Simulation summary

Formula  Space group  Functional  Remark  Formation energy per atom [eV per atom]
monoclinic GaInO3  No. 12  GGA-PBE  doubtful: it includes the strain energy of another functional's geometry  -1.71